Formula, Symmetry, Method, Result
Pu3InCs2O12, No. 166, r²SCAN shifted to the HSE06 gap, refractive index at long wavelengths 2.19; electronic permittivity 4.82; refractive index at 589 nm 2.64; birefringence at long wavelengths 0.190; birefringence at 589 nm 0.919; onset of direct absorption at 1 per μm 2.13 eV
K2CrCO7P, No. 11, r²SCAN+U, distance to the next valence band of its spin 0.12 eV
Ir5RhW2, No. 38, DFT (r2SCAN), field gradient Vzz (Rh) -1.70 ×10²¹ V/m²; field gradient's asymmetry (Rh) 0.23
AuSc6P2Se3, No. 12, DFT (r2SCAN), permittivity at 633 nm (ε1) 1.2; permittivity at 633 nm (ε2) 6.7
MoNiB2, P21/m, DFT (r2SCAN), formation energy -0.36 eV per atom
Mo2La4O11, No. 86, r²SCAN+U, net magnetic moment 0.00 μB per atom
OsAcRa2O6, No. 225, DFT (r2SCAN), distance to the next valence band of its spin 0.28 eV
Ga5W2, No. 127, DFT (r2SCAN), permittivity at 633 nm (ε1) 2.3; permittivity at 633 nm (ε2) 24
InPd4Ba2Ge, No. 164, DFT (r2SCAN), mean Bader charge (Ba) 1.29 e; mean Bader charge (Pd) -0.67 e; mean Bader charge (In) 0.30 e; mean Bader charge (Ge) -0.17 e
NH4SnBr3, R3, r²SCAN+rVV10, electron mass (in the ab plane) 0.59 m_e; electron mass (along c) 0.34 m_e
Pt2Sr2Ba, No. 127, DFT (r2SCAN), states at the Fermi level 0.19 per eV per atom
Ag3PtPd4, No. 12, DFT (r2SCAN), mean Bader charge (Pd) -0.05 e; mean Bader charge (Pt) -0.33 e; mean Bader charge (Ag) 0.18 e